Calculated properties

According to BEEF-vdW, with its ensemble's spread, α-dicobalt silicide has a formation energy of -0.39 eV per atom. Experiment gives it a formation enthalpy of -115 kJ/mol, or -0.399 eV/atom (298 K).

At the HSEsol level, dolomite CaMg(CO3)2 in R-3 shows an electronic permittivity of 2.62.